Calculated properties

| formula | symmetry | system | functional | computed energy gap [eV] | observed |
|---|---|---|---|---|---|
| TaRhCoPt | Pmmm | -1% [001] uniaxial strain | LDA | 0.00 | - |
| La3Li3Bi4 | I-43d | - | PBEsol0 | 1.27 | - |
| PbH₃Cl | Cmc2₁ | - | DD-RSH-CAM | 6.35 | - |
| NaLiB₂C₂ | P6̄m2 | +2% [0001] uniaxial strain | PBEsol+D3 | 0.68 | - |
| FeBr3 | R-3 | - | r2SCAN+rVV10 | 1.10 | - |
| GeBi2Te4 | I-4m2 | - | optB88-vdW | 0.00 | GeBi2Te4 (R-3m): band gap = 0.18 eV |
| Y₂ScAlN₄ | C2/m | - | HSE06 | 1.29 | - |
| Ta₂Co₃NiSi₆ | R3m | at a pressure of 3 GPa | MS0 | 0.00 | - |